Calculated properties

GaN, $\mathrm{Be_{i}}$-$\mathrm{P_{N}}$ associate, charge +1, spin 1/2, about Cs symmetry, nucleus: Be with 2 N at 1.73 Å, 1 P at 2.09 Å and 5 Ga at 2.23 to 2.42 Å, part of the defect and with the most spin | PBEsol on HSE06 geometries (remark: this charge is never the stable one) | isotropic ⁹Be hyperfine coupling a -49.4 MHz | axial ⁹Be hyperfine coupling b (A∥ = a + 2b) -2.99 MHz | quadrupole coupling eQVzz/h of ⁹Be 0.46 MHz | net spin on the atom (in its Voronoi cell) 0.232 electrons
monoclinic ZrO2 [P21/c], Si on Zr's site next to Si on Zr's site, charge +1, spin 1/2, about C1 symmetry, nucleus: O with 1 O at 2.13 Å and 3 Zr at 2.16 to 2.21 Å, with the most spin | r²SCAN on HSE06 geometries | quadrupole coupling eQVzz/h of ¹⁷O -7.83 MHz | net spin on the atom (in its Voronoi cell) 0.559 electrons
Si$_2$H$_6$* on Si/Ti-terminated Ti$_5$Si$_3$(0001) | RPBE//rev-vdW-DF2 (remark: the same calculation in rev-vdW-DF2 missed its lab check; the program warned about an electronic state) | adsorption energy (negative if bound) -1.68 eV | formation energy (against SiH4(g) and H2(g)) -1.56 eV
amorphous indium gallium zinc oxide with an atomic ratio of In:Ga:Zn = 3:1:1, O atom (bonded to 3 In and 1 Zn; 2.91 Å from the defect) at interstitial H (charge +1; as a hydroxyl; nearest metals Zn at 2.4 Å, Zn at 2.4 Å, In at 2.7 Å, In at 2.9 Å and Ga at 3.0 Å) | r2SCAN (remark: not checked against measurements; a learned potential made the glass; without the cell's charged background, about 0.2 eV higher per unit of positive charge; with the core hole its sign may differ) | initial-state O 1s binding-energy shift (relative to its element's mean in the defect-free film) -0.02 eV | initial-state O 1s binding-energy shift (relative to the same atom without the defect) -0.06 eV
cubic diamond (C), $\mathrm{H_{i}}$-$\mathrm{As_{C}}$ associate, net spin moment: 0 μB for charge +2, 1 μB for charge +1 | HISS + one-dimensional multiphonon theory with HSE06 coupling (remark: the pair isn't bound at some charges; from an extrapolated curve; other routes probably dominate; such values missed their lab check badly, and real capture can be far faster) | direct multiphonon capture cross-section at 300 K (electron capture at charge +2) 6.8e-19 cm²
the gas-phase ligand exchange ZnCl2 + SiH2I2 → ZnClI + SiH2ClI | ωB97M-V//ωB97X-D3(BJ) | Eckart tunneling factor at the highest transition state (100 °C) 1 | Eckart tunneling factor at the highest transition state (200 °C) 1 | Eckart tunneling factor at the highest transition state (300 °C) 1 | Eckart tunneling factor at the highest transition state (400 °C) 1
GaAl$_3$P$_4$ [#215], point defect $\mathrm{Fe_{Ga}}$, chemically ordered alloy | r²SCAN with HSE06 band edges (remark: this method missed its lab check on levels) | zero phonon line (hole capture at charge -1) 1.38 eV | relaxation energy (hole capture at charge -1) 0.10 eV | emission width at 300 K (hole capture at charge -1) 0.17 eV
amorphous indium gallium zinc oxide with an atomic ratio of In:Ga:Zn = 2:3:1, Zn atom (with a share of the trapped electrons; neighbours O at 1.89, 1.95 and 2.11 Å; nearest metal Ga at 2.45 Å; 1.95 Å from the defect) at an O vacancy (charge 0; the missing O was bonded to 1 In, 1 Ga and 2 Zn; nearest metals Ga at 1.3 Å, Zn at 1.8 Å, Zn at 1.9 Å, In at 2.4 Å and In at 3.3 Å) | LAK ΔSCF on r²SCAN geometries (remark: not checked against measurements; a learned potential made the glass) | core-level Zn 2p binding-energy shift (relative to its element's mean in the defect-free film) -0.06 eV
thermal ALD of Rh on Rh(100) from [RhCl(CO)2]2, then HCOOH, doses: 10 Pa for 2 s then 100 Pa for 10 s, with 5 s purges | a mean-field microkinetic model on r²SCAN+rVV10//rev-vdW-DF2 (worse than guessing on published processes) (remark: this model missed its lab check; the model has no sink for the precursor's carbon, so any that stays limits growth; unlimited, CVD-like growth from an endless supply of gas) | net Rh growth per cycle (400 °C) 130 atoms/nm²
ScF3(100) at its fivefold site, ligand transfer F* + In(CH3)3 → CH3* + InF(CH3)2, which hands CH3 to a top Sc atom (originally bonded to 5 F), 1.62 nm² cell | RPBE//r²SCAN+rVV10 (remark: not checked against measurements) | adsorption energy before reaction (negative if bound) -0.10 eV | reaction energy (from the separated reactants to the separated products, in the surface's lowest form found) 2.07 eV
gaseous BMe2(CH2SiMe3), name: dimethyl(trimethylsilylmethyl)borane | ωB97X-D3(BJ) | zero-point energy 5.909 eV
β-Si3N4(0001) with 6.0 NH2 and 6.0 NH per nm², reaction B-N-H* + AlCl3 → B-N-AlCl2* + HCl (next cycle's ligand exchange; following N-H* + BCl3 → N-BCl2* + HCl and then N-BCl2* + NH3 → N-BCl(NH2)* + HCl and then N-BCl(NH2)* + NH3 → N-B(NH2)2* + HCl; the grafted B is bonded to one NH of the surface), 1.50 nm² cell | rev-vdW-DF2//r²SCAN+rVV10 (remark: not checked against measurements) | adsorption energy before reaction (negative if bound) -2.05 eV | reaction energy (from the separated reactants to the separated products) -0.88 eV | reaction energy (from the separated reactants to the adsorbed products, before desorption) -1.32 eV | desorption energy of the gaseous product 0.44 eV
amorphous In-Ga-Zn oxide (In:Ga:Zn = 1:1:2), O atom (neighbours Ga at 1.87 Å (which has 4 O), Zn at 1.98 Å (4 O), In at 2.12 Å (4 O), Zn at 2.20 Å (5 O); 3.85 Å from the defect) at an O vacancy holding one H (charge 0; as H on metal; the missing O was bonded to 2 In and 2 Zn; nearest metals In at 2.0 Å, Zn at 2.1 Å, In at 2.2 Å, Zn at 2.2 Å and Zn at 3.5 Å) | r2SCAN (remark: not checked against measurements; a learned potential made the glass; this form is never the stable one in HSE06) | isotropic ¹⁷O hyperfine coupling -58.5 MHz | principal ¹⁷O hyperfine value (smallest in size) -48.2 MHz | principal ¹⁷O hyperfine value (middle in size) -48.5 MHz | principal ¹⁷O hyperfine value (largest in size) -79.0 MHz
a 3-atom Nb cluster on monolayer 1T-PtSe2, lowest form found, unreacted with the surface | PBEsol (remark: the same calculation in r2SCAN+rVV10 missed its lab check; an atom lies within the surface; includes the cost of undoing the adatoms' reaction with the surface; includes a reaction with the surface; rests on an intact structure that is metastable against reacting with the surface) | binding energy per atom against isolated adatoms (positive if bound) -1.37 eV
TiC [#225], point defect $\mathrm{I_{i}}$, I on the C site with the host atom pushed off it, p(I2) = 1 bar, assuming no compound formation | RPBE on rescaled r²SCAN geometries (remark: not checked against measurements; the small cell strains the interstitial, raising its energy) | log10 of the solubility in I atoms per host atom (100 °C) -132.0 | log10 of the solubility in I atoms per host atom (400 °C) -75.2 | log10 of the solubility in I atoms per host atom (800 °C) -48.7
Al diffusing through the bulk of bcc Mo | RPBE (remark: the same calculation in r2SCAN missed its lab check) | migration barrier of the pair of substitutional Al and a vacancy on Mo sites 1.31 eV
α-cristobalite SiO$_2$(101) surface with 4.9 single silanol groups per nm², gain peak (mostly the Si-O stretch of O bonded to Hf and Si) in the infrared difference spectrum (after less before, reacting groups only, field normal to the surface, 20 cm-1 line width) of the step O-HfCl3* + H → O-HfCl2* + HCl (earlier: HfCl4 binds at O-H and loses Cl as HCl), supercell cross-section 1.6 nm² | r²SCAN+rVV10 (remark: not checked against measurements; the product may have lower forms) | infrared intensity gained (per cell, as that of one line of the same height) 150 km/mol
rock salt GaN with Zn on 4.17% of the cation sites and Ge on 4.17% of the cation sites, stress-free, one quasi-random Ga44Zn2Ge2N48 cell | LDA (remark: not checked against measurements) | lattice constant a 4.185 Å
NbSi$_2$ [#180], point defect $\mathrm{B_{Si}}$ | RPBE (remark: not checked against measurements) | formation energy relative to that of B's most stable site (extreme Si-rich limit, where a native defect costs no energy) 1.89 eV
reaction CoH(PF$_3$)$_4$* → CoH(PF$_3$)$_3$* + PF$_3$* on Co/Si-terminated CoSi(100) precovered with 5.1 CH$_3$ per nm², cell cross-section 1.56 nm^2 | harmonic transition-state theory on rev-vdW-DF2 (remark: this method missed its lab check on clean surfaces' barriers; only an estimate, as no saddle converged; may be too fast, as any rise to the separated fragments isn't counted) | log10 of the reaction probability per collision from the gas (300 °C, if the layer doesn't block it) -14.4
AlEt3 adsorbed on fluorinated anatase TiO2(101), with 5.2 terminal F and 5.2 bridging F per nm², coverage 0.86 per nm², intact | r²SCAN+rVV10 (remark: the gap nearly closes, so it's sensitive to the cell and method; at best metastable, as a reacted form is lower in r2SCAN+rVV10) | shortest bond from adsorbate Al to surface F 1.77 Å | largest change in Al-C bond length on adsorption 0.295 Å | largest change in C-C bond length on adsorption -0.051 Å | largest change in C-H bond length on adsorption -0.010 Å
amorphous indium gallium oxide with an atomic In:Ga ratio of 1:1, random O atom, without defects | r²SCAN with half a core hole (remark: such values missed their lab check; a learned potential made the glass) | onset of the O K-edge absorption (where the cross-section reaches 0.25 Mb, with 1 eV broadening, calibrated to ZnO's measured peak, mean over the 7 sites where it's bonded to 3 In) 531.28 eV | onset of the O K-edge absorption (where the cross-section reaches 0.25 Mb, with 1 eV broadening, calibrated to ZnO's measured peak, mean over the 6 sites where it's bonded to 3 In and 1 Ga) 531.96 eV | onset of the O K-edge absorption (where the cross-section reaches 0.25 Mb, with 1 eV broadening, calibrated to ZnO's measured peak, mean over the 3 sites where it's bonded to 4 In) 531.66 eV | onset of the O K-edge absorption (where the cross-section reaches 0.25 Mb, with 1 eV broadening, calibrated to ZnO's measured peak, mean over the 17 sites where it's bonded to 1 In and 2 Ga) 532.34 eV | centroid of the O K-edge absorption (over 528 to 548 eV, with 1 eV broadening, calibrated to ZnO's measured peak, mean over 64 sites) 538.84 eV | centroid of the O K-edge absorption (over 528 to 548 eV, with 1 eV broadening, calibrated to ZnO's measured peak, lowest of 64 sites) 537.95 eV
hexagonal La$_2$O$_3$, $\mathrm{Vac_{O}}$-$\mathrm{Zr_{La}}$ associate, charge 0, spin 1/2, on the O site with 4 La at a mean 2.39 Å, about Cs symmetry, nucleus: La with 7 O at 2.36 to 2.69 Å, 3.99 Å from the atom with the most spin, mean of 2 alike | r²SCAN on HSE06 geometries (remark: this charge is never the stable one) | net spin on the atom (in its Voronoi cell) 0.006 electrons
O vacancy close to the SiO$_2$/GaN interface for the two polar orientations of GaN, 1.1 Å into the amorphous SiO2 from interface 2, the N face, (000-1), of GaN against SiO2, total charge 0, reaction: Si-Si + HF → Si-F + H-Si | r²SCAN+rVV10 + transition-state theory with a kT/h prefactor (remark: one path at one site in one model; more than one step, with one saddle converged; not checked against measurements) | log10 of the zero-point-corrected forward rate per second (at 125 °C) -8.8 | log10 of the zero-point-corrected forward rate per second (at 400 °C) 0.3 | log10 of the zero-point-corrected reverse rate per second (at 125 °C) -9.3 | log10 of the zero-point-corrected reverse rate per second (at 400 °C) 0.0